Calculated properties

Q: What does SevenNet-0 (machine-learned potential) give for KCaNb2O6 [Cmmm, #65] (shear strain of +3% between the [010] and [001] directions)?
A: The energy relative to the unstrained cell is 2.174 meV/atom and the shear stress is 1.778 GPa.

Q: What does SevenNet-l3i5 (machine-learned potential) give for Cd2Hg2STe3 [R3m, #160]?
A: The lowest optical phonon at the zone centre (negative if imaginary) is 18.21 cm⁻¹.